First-principles data

Calculations on KAl2TaO6 (R-3) with MACE-MPA-0 (machine-learned potential) yield a ΔHf of -2.75 eV atom⁻¹.
Calculations on ZrPd5Ag2 (No. 139) with GGA-PBEsol yield a ΔHf of -0.46 eV atom⁻¹.